First-principles data

* CuMnSeTe [Cm], neutral Cu on the Mn site, 32-atom cell: DFT (PBEsol) D(E) averaged from about 0.4 eV below to about 0.4 eV above EF 0.560 states/eV per atom, spin polarization ratio near the Fermi energy 7.32 %, net spin magnetisation per cell 3.928 Bohr magnetons, largest single-site spin moment (m_max) 3.888 Bohr magnetons
* LaNiO3 [R-3c], substitutional Ca on the La site, 1 in 8: DFT (r2SCAN) D(E) averaged from about 0.4 eV below to about 0.4 eV above EF 0.106 states/eV per atom, spin polarization ratio near the Fermi energy 84.42 %, net spin magnetisation per cell 7 Bohr magnetons, largest single-site spin moment (m_max) 0.939 Bohr magnetons
* WPtNi [I4mm]: PET-OMat-S (machine-learned potential) heat of formation -0.15 eV atom⁻¹
* β-mercury tetraborate, substitutional Si on the B site (site 2 of 2), 1 in 16: PET-OMAD-S (machine-learned potential) energy of substitution -0.26 eV
* InGaZnO4 [R3m], Be substituting for Ga, 1 in 4: r2SCAN+D3(BJ) net spin magnetisation per cell 1 Bohr magnetons, largest single-site spin moment (m_max) 0.683 Bohr magnetons
* Fe3Ni [Immm]: mBEEF calculated energy gap 0.00 eV
* TaVMoRu [P4mm], substitutional W on the Mo site, 1 in 8: HSE12s D(E) averaged from about 0.4 eV below to about 0.4 eV above EF 0.306 states/eV per atom
* Ba3IrO7 [P4/mbm]: SevenNet-0 (machine-learned potential) K0 68 GPa